{"formula": "diamond cubic Si", "sg": "Fd-3m", "case": "S on Si's site next to Te on Si's site, charge +1, nearly C3v symmetry", "xc": "HSE06 at r²SCAN's lattice", "average S–Si bond length (3 bonds of the defect S, 64-site supercell, single k-point) [Å]": 2.292}